Simulation summary

r2SCAN+rVV10 run on α-cristobalite SiO₂(101) with 4.9 OCH₃ per 100 Å², etch step (*O)3Si(OCH3) + HF(g) + NH3(g) → (*O)3SiF + CH3OH(g) + NH3(g) (HF replacing OCH3, with NH3 as the proton's relay), 1.63 nm² cell finished: equilibrium length of the product's new Si-F bond = 1.58 Å
r2SCAN+rVV10 run on (110) surface of silicon with every outermost atom terminated by a single hydrogen atom, etch step (*Si)(*SiH)2Si• + CH2F2(g) → (*Si)(*SiH)2SiF + CH2F(g) (the dangling bond taking F from CH2F2), 1.25 nm² cell finished: equilibrium length of the product's new Si-F bond = 1.62 Å
r2SCAN+rVV10 run on Si0.5Ge0.5(100), with OH on each dimer's Si and H on its Ge, on alternate sides of the row, etch step (*Ge)2(*GeH)Si(OH) + HF(g) + H2O(g) → (*Ge)(*GeH)SiF(OH) + *GeH + H2O(g) (HF breaking the Si-Ge back bond, with H2O as the proton's relay), at the Si that starts bonded to O at 1.66, Ge at 2.39, Ge at 2.39 and Ge at 2.46 Å, whose 2.39 Å bond breaks, 1.22 nm² cell (remark: one random arrangement of the alloy) finished: equilibrium length of the product's new Si-F bond = 1.60 Å, equilibrium length of the product's new Ge-H bond = 1.53 Å